First-principles data

Q: What does HSE give for NaCrF4 [P21/c] (remark: without scattering by spins)?
A: The κ$_{L}$ along a at room temperature (HSE06, BTE) is 1.25 W/m-K, the lattice thermal conductivity κ$_{b}$ at room temperature from HSE06 BTE calculations is 1.72 W/m-K, the HSE06 κ$_{ph}$(300 K) along the crystallographic c axis from the Peierls–Boltzmann equation is 2.26 W/m-K, the directionally averaged lattice thermal conductivity κ$_{L}$ of the isotopically pure crystal at room temperature from the HSE06 phonon BTE is 1.74 W/m-K and the maximum directional lattice thermal conductivity κ$_{lat}$ at room temperature (BTE with HSE06 force constants) is 2.26 W/m-K.

Q: What does r²SCAN give for GaZn$_{2}$Hf [P4/mmm, tetragonal]?
A: The D$_{calc}$ is 9.84 g/cc, the E$_{compound}$ − E$_{competing}$ phases is -25 meV atom⁻¹, the cohesive energy (E$_{coh}$) is 3.42 eV per atom and the density of states at the Fermi level is 0.26 per eV per atom.

Q: What does HSE give for Zn$_{2}$SiS$_{4}$ [I-42m, tetragonal]?
A: The calculated band gap is 4.11 eV.

Q: What does r²SCAN give for Al7BN8 [Cm]?
A: The elastic shear modulus is 139 GPa and the E-modulus is 344 GPa.

Q: What does r²SCAN give for Mg$_{2}$BaS$_{3}$ [Immm, orthorhombic]?
A: The high-frequency dielectric constant is 4.64.

Task: estimate the r2SCAN, of the electrons alone, at long wavelengths result for zircon-type HfSiO$_{4}$.
Answer: Δn 0.052 and refraction index 1.925

Task: estimate the r²SCAN result for a (111)-oriented surface of NdK$_{2}$P$_{5}$O$_{15}$ [Cc, monoclinic].
Answer: surface energy 0.72 J m-2

Task: estimate the r2SCAN+U result for V$_{3}$Rh$_{2}$GaO$_{12}$ [P-1, triclinic].
Answer: calculated band gap 1.60 eV